Simulation summary

triclinic Ta7VC8 (space group P-1), neutral missing C atom (site 1 of 4), 32-atom host supercell / r²SCAN / density of states within about 0.4 eV of the Fermi energy: 0.353 states/eV per atom
orthorhombic Al5AsTe3Se (space group Imm2) / r²SCAN / density of states within about 0.4 eV of the Fermi energy: 0.328 states/eV per atom / maximum zone-centre phonon frequency ω_max of the modelled cell: 264.8 cm⁻¹
tetragonal Y2Ni3ZnGa4 (space group P-4m2), neutral Ni-on-Y antisite defect, 30-atom host supercell / r2SCAN+rVV10 / density of states within about 0.4 eV of the Fermi energy: 0.599 states/eV per atom
tetragonal TaVRh6 (space group P4/mmm) / TM / density of states within about 0.4 eV of the Fermi energy: 0.629 states/eV per atom
monoclinic Hf3VS8 (space group P2/m), neutral missing Hf atom (site 3 of 3), 24-atom host supercell / rVV10 / density of states within about 0.4 eV of the Fermi energy: 0.364 states/eV per atom / degree of spin polarisation around EF: -22.51 % / M_tot per cell: 1.655 Bohr magnetons / highest spin magnetic moment among all atomic sites: 0.374 Bohr magnetons
orthorhombic TiCoPtCu (space group Pmmm), Mn replacing Cu, 1 of 8 replaced / r²SCAN / density of states within about 0.4 eV of the Fermi energy: 0.489 states/eV per atom / degree of spin polarisation around EF: -26.29 % / M_tot per cell: 3.857 Bohr magnetons / highest spin magnetic moment among all atomic sites: 3.455 Bohr magnetons
Hf2Zn3Ga (space group Pmm2), neutral Zn vacancy (next to 1 Ga and 2 Zn), 36-atom cell / HSE12s / density of states within about 0.4 eV of the Fermi energy: 0.385 states/eV per atom
trigonal TiMoSiC3 (space group P3m1), neutral C-on-Mo antisite defect (site 1 of 2), 48-atom host supercell / HSE06 / density of states within about 0.4 eV of the Fermi energy: 0.140 states/eV per atom
Ca3ZnO (space group R-3m), F substituting for O, 1 in 7 / HSE06 / density of states within about 0.4 eV of the Fermi energy: 0.425 states/eV per atom
cubic CoRh2S4 (space group Fd-3m) / PBEsol / density of states within about 0.4 eV of the Fermi energy: 0.565 states/eV per atom
tetragonal YSc2Rh3 (space group P4/mmm) / PBEsol / density of states within about 0.4 eV of the Fermi energy: 0.453 states/eV per atom
Mg4Y5Zn (space group P4/mmm) / PBEsol / density of states within about 0.4 eV of the Fermi energy: 1.018 states/eV per atom / shear modulus (VRH average): 24.05 GPa / polycrystalline Young's modulus (Hill): 61.60 GPa / elastic stiffness constant C11: 65.11 GPa / elastic stiffness constant C12: 39.09 GPa / elastic stiffness constant C13: 40.55 GPa
hexagonal ZrMn6AlSn5 (space group P-6m2), Sb replacing Sn (site 2 of 4), 20% Sb-doped / PBEsol (remark: doubtful: the average over energy may be far from the value at the Fermi level itself, and can even change the other way) / density of states within about 0.4 eV of the Fermi energy: 0.579 states/eV per atom / degree of spin polarisation around EF: 1.29 %
ZrPtSe2Te2 (space group P-3m1), neutral Se-on-Te antisite, 24-atom cell / rVV10 / density of states within about 0.4 eV of the Fermi energy: 0.358 states/eV per atom
trigonal Ta3MoGa2C2 (space group P3m1), Li replacing Ga (next to 6 Ga and 6 Ta), 1 of 8 replaced / HSE06 / density of states within about 0.4 eV of the Fermi energy: 0.315 states/eV per atom
tetragonal Cu9Zn2Ge (space group P4/mmm), Cd replacing Zn, 1 of 8 replaced / r2SCAN+D3(BJ)-ATM / density of states within about 0.4 eV of the Fermi energy: 0.275 states/eV per atom
BaRhAl6 (space group P4/mmm), Tl substituting for Al (next to 5 Al), 1 in 24 / PBEsol / density of states within about 0.4 eV of the Fermi energy: 0.378 states/eV per atom
Mn2IrAl (space group F-43m), neutral Mn vacancy (next to 4 Ir and 4 Mn), 32-atom cell / r²SCAN / density of states within about 0.4 eV of the Fermi energy: 0.335 states/eV per atom / degree of spin polarisation around EF: 19.94 % / M_tot per cell: 57.59 Bohr magnetons / highest spin magnetic moment among all atomic sites: 3.940 Bohr magnetons
hexagonal Hf5AgSn3 (space group P63/mcm) / HSEsol / density of states within about 0.4 eV of the Fermi energy: 0.539 states/eV per atom
hexagonal Zr4C2SbS (space group P-6m2), Hf replacing Zr (site 1 of 2), 1 of 16 replaced / r2SCAN+rVV10+SOC / density of states within about 0.4 eV of the Fermi energy: 0.362 states/eV per atom
Ni3Al8 (space group C2/m), neutral Ni vacancy (next to 12 Al), 33-atom cell / LDA / density of states within about 0.4 eV of the Fermi energy: 0.466 states/eV per atom
NiTa2S6, neutral missing S atom (next to 1 Ni and 2 Ta) in a sheet, 27-atom host supercell / PBEsol / density of states within about 0.4 eV of the Fermi energy: 0.259 states/eV per atom
rhombohedral Mg4Rh3Ni (space group R-3m), Zn replacing Mg (next to 3 Ni and 5 Rh), 1 of 16 replaced / r2SCAN+rVV10 / density of states within about 0.4 eV of the Fermi energy: 0.504 states/eV per atom
rhombohedral LiIrF6 (space group R-3), neutral missing Ir atom, 32-atom host supercell / r2SCAN+rVV10 / density of states within about 0.4 eV of the Fermi energy: 0.416 states/eV per atom / degree of spin polarisation around EF: -7.27 % / M_tot per cell: 2.528 Bohr magnetons / highest spin magnetic moment among all atomic sites: 1.124 Bohr magnetons